We ran MACE-MPA-0 (machine-learned potential) on Ge2N2O in Cmc21 (-1.2% biaxial strain in the (100) plane) and found that its strain energy is 2.417 meV atom⁻¹ and its mean biaxial stress (tension positive) is -2.323 GPa.